## PdSn3 in Cmce, +0.5% biaxial strain in the (001) plane
DFT (LDA) results
average DOS within approximately ±0.4 eV of the Fermi level: 0.383 states/eV per atom

## Mg2Sc2Pd3Pt9 in I4/mmm
DFT-r2SCAN results
average DOS within approximately ±0.4 eV of the Fermi level: 0.760 states/eV per atom

## Ta4Ru2NiAl9 in P4mm, -4.5% biaxial strain in the (001) plane
r2SCAN+SOC results
average DOS within approximately ±0.4 eV of the Fermi level: 0.555 states/eV per atom
energy difference ΔE with respect to the unstrained lattice: 41.10 meV per atom
average in-plane stress (σ_xx + σ_yy)/2 (tensile > 0): -10.75 GPa

## MnNi2As in P4/mmm, -1.6% isotropic strain within the (001) plane
AM05+SOC results
average DOS within approximately ±0.4 eV of the Fermi level: 0.604 states/eV per atom
highest spin moment of any atom: 2.750 Bohr magnetons
max. abs. orbital moment on a single atom: 0.021 Bohr magnetons

## Ru3Ir in P3m1
WC results
average DOS within approximately ±0.4 eV of the Fermi level: 0.812 states/eV per atom

## SrCd2YTe4 in Imma, Imma ordering, 46% unlike pairs
r2SCAN-L results
remark: doubtful: the average over energy may be far from the value at the Fermi level itself, and can even change the other way
average DOS within approximately ±0.4 eV of the Fermi level: 0.387 states/eV per atom

## Y4SiPTe2 in Imma
DFT-r2SCAN results
average DOS within approximately ±0.4 eV of the Fermi level: 0.260 states/eV per atom
G_H: 46.60 GPa
Young's modulus E in the Hill approximation: 114.7 GPa
Poisson's ratio (Voigt–Reuss–Hill average): 0.231
polycrystalline longitudinal elastic wave velocity v_l: 5.066 km/s
S-wave velocity of the polycrystalline material: 2.998 km/s

## NbTa5Mo6 in Immm, at p = 6 GPa
BEEF-vdW results
average DOS within approximately ±0.4 eV of the Fermi level: 0.720 states/eV per atom

## NbAl2Co in I4/mmm, spins ferromagnetic
rMS-RPBEl results
average DOS within approximately ±0.4 eV of the Fermi level: 0.930 states/eV per atom
spin polarisation near the Fermi level: -4.75 %
highest spin moment of any atom: 1.083 Bohr magnetons

## W10O29 in P2/m, +3.6% shear deformation between [001] and [010]
mBEEF results
average DOS within approximately ±0.4 eV of the Fermi level: 0.111 states/eV per atom

## VSn3S7Te in P3m1
r2SCAN+rVV10 results
average DOS within approximately ±0.4 eV of the Fermi level: 0.351 states/eV per atom
spin polarisation near the Fermi level: 60.82 %
highest spin moment of any atom: 1.479 Bohr magnetons

## FeCoRuGe in P3m1, P3m1 order with 33% unlike pairs
DFT-PBEsol results
average DOS within approximately ±0.4 eV of the Fermi level: 0.850 states/eV per atom
spin polarisation near the Fermi level: -29.49 %
highest spin moment of any atom: 2.907 Bohr magnetons